Compound & Space group & Case & Theory & Remark & Result \\
\hline
polar orthorhombic (Pca21) HfO2 with Ba on 3.12% of the cation sites and W on 3.12% of the cation sites & - & stress-free, one quasi-random Hf30BaWO64 cell & HSE06 on r2SCAN+rVV10 geometries & not checked against measurements & computed band gap (counting any defect levels) 3.6 eV \\
reaction Co(tmeda)Cl2(g) + 2/7 O2(g) → Co(s) + 6/7 tmeda(g) + 2/7 HCN(g) + 4/7 CO(g) + 2 HCl(g) & - & tmeda: tetramethylethylenediamine & rev-vdW-DF2 & this method missed its lab check, putting depositions too far uphill & electronic reaction energy 0.88 eV; reaction free energy with each gas at 1 bar (200 °C) -1.12 eV; reaction free energy with each gas at 1 bar (300 °C) -1.46 eV; reaction free energy with each gas at 1 bar (400 °C) -1.81 eV \\
amorphous Ga-Zn oxide (Ga:Zn = 5:1) & - & Zn atom (bonded to 4 O; 2.52 Å from the defect) at interstitial H (charge -1; as a hydroxyl; nearest metals Ga at 2.5 Å, Zn at 2.5 Å, Ga at 2.6 Å, Ga at 2.7 Å and Ga at 2.9 Å) & HSE06 on r2SCAN geometries & such values missed their lab check; a learned potential made the glass; metals trap two of the electrons & quadrupole coupling C_Q of ⁶⁷Zn 19.6 MHz \\
NiSi2 & Fm-3m & randomly distributed W_Ni substitutional defects, c = 12.1/100 per lattice site, or 36% relative to Ni sites only, static ions, directional average & PBEsol + Kubo-Greenwood & many defects may have changed form on relaxing; a cell changed shape, which a film might not allow; not fully relaxed & residual resistivity 215 μΩ cm; residual resistivity per defect concentration 18 μΩ cm per % of sites \\
amorphous phase of In-Ga-Zn-O with 2:3:1 cation stoichiometry & - & O atom (bonded to 1 In and 2 Ga; to 2 Ga without the defect; 3.19 Å from the defect) at interstitial H (charge +1; as a hydroxyl; nearest metals Ga at 2.5 Å, In at 2.6 Å, Zn at 2.7 Å, In at 2.8 Å and Ga at 2.8 Å) & r2SCAN meta-GGA & such values missed their lab check; a learned potential made the glass & quadrupole coupling C_Q of ¹⁷O 5.32 MHz; field-gradient asymmetry η 0.70 \\
w-AlN & - & defect pair of a S atom occupying a N lattice site and an Al vacancy defect (SN–VAl), total magnetic moment 1 μB for q = -1 and 0 μB for q = -2 & HISS & this method missed its lab check & transition level above valence band (-1/-2) 3.00 eV; transition level below conduction band (-1/-2) 3.62 eV \\
monoclinic Ga2O3 & - & defect pair of an In atom occupying a Ga lattice site and an O interstitial (In(Ga)–O(i)), charge -1, spin 1/2, on the Ga site with 6 O at a mean 2.00 Å, about C1 symmetry, nucleus: Ga with 6 O at 1.85 to 2.10 Å, 3.36 Å from the atom with the most spin & HSE06 hybrid DFT & this charge is never the stable one & quadrupole coupling eQVzz/h of ⁶⁹Ga -25.6 MHz; field-gradient asymmetry η 0.11; net spin on the atom (in its Voronoi cell) -0.002 electrons; net s spin on the atom (in its PAW sphere) -0.001 electrons; net p spin on the atom (in its PAW sphere) -0.001 electrons; net d spin on the atom (in its PAW sphere) 0.001 electrons \\
rhombohedral AlF3 & - & Ca atom occupying an Al lattice site (CaAl) & DD-RSH-CAM & the carriers may be the host's own; a charge may not be stable; a further charge may be stable; this method missed its lab check & highest stable charge 1 e \\
Si(100)-(2×1), with one H on each dimer atom & - & etch step (*Si)2(*SiH)SiI + HI(g) → (*Si)(*SiH)SiI2 + *SiH (HI breaking the Si-Si back bond), 1.18 nm² cell & transition-state theory on RPBE//r2SCAN+rVV10 & r2SCAN+rVV10 missed its lab check on barriers; a lower path may exist & log10 of the rate of crossing the barrier in s⁻¹ (from the gas at 1 Torr, per free site, 25 °C) -30.2; log10 of the rate of crossing the barrier in s⁻¹ (from the gas at 1 Torr, per free site, 250 °C) -16.0; log10 of the rate of crossing the barrier in s⁻¹ (from the gas at 1 Torr, per free site, 600 °C) -8.4 \\
amorphous In-Ga oxide (In:Ga = 2:1) & - & O atom (bonded to 2 In and 1 Ga; 2.90 Å from the defect) at interstitial H (charge -1; as a hydroxyl; nearest metals In at 2.1 Å, In at 2.4 Å, In at 2.4 Å, In at 2.7 Å and In at 2.8 Å) & HSE06 on r2SCAN geometries & such values missed their lab check; a learned potential made the glass; the structure isn't a minimum in HSE06; it may ionize in a larger cell; metals trap two of the electrons, and in HSE06 such forms are almost never as stable as charge +1 & quadrupole coupling C_Q of ¹⁷O 4.11 MHz \\
alpha-quartz SiO2 & P3221 & S on O's site next to Zr on Si's site, net spin 0 μB at charge 0 and 1 μB at charge -1 & HSE06 hybrid DFT & such values missed their lab check & relaxation energy (charge 0, from the geometry of charge -1) 1.26 eV; Huang Rhys factor (charge 0, from the geometry of charge -1) 51; effective phonon energy (charge 0, along the 0/-1 configuration coordinate) 19 meV; relaxation energy (charge -1, from the geometry of charge 0) 1.14 eV; Huang Rhys factor (charge -1, from the geometry of charge 0) 41; effective phonon energy (charge -1, along the 0/-1 configuration coordinate) 21 meV \\
glassy MgAl2O4 & - & reaction Al-O + HF → Al-F + H-O of one molecule with one Al-O bond, products, typical 1.77 Å Al–O bond, attacked Al bonded to 4 O, the O that leaves bonded to 1 Al and 3 Mg at 104°, 115° and 128° to the bond & r2SCAN+rVV10 & a learned potential made the glass; other bonds change too; the molecule falls apart with no barrier; the attacked bond doesn't fully break & distance from the attacked Al to the leaving O 1.91 Å; distance from the attacked Al to the molecule's F 2.14 Å; distance from the molecule's F to the transferred H 1.93 Å; distance from the leaving O to the transferred H 0.97 Å \\